DFT results

AlPd4YMg2 (11-20) surface [R-3m], d_slab = 9.0 Å
functional: r2SCAN
calculated band gap: 0.00 eV